Sc2ZrN2 [R-3m], (11-20) surface, 8.0 Å slab / HSEsol (remark: doubtful: it includes the strain energy of another functional's geometry) / surface energy per unit area 2.28 J/m2
CmO2 [Fm-3m], (311) surface, 9.7 Å slab / PBEsol / surface energy per unit area 1.41 J/m2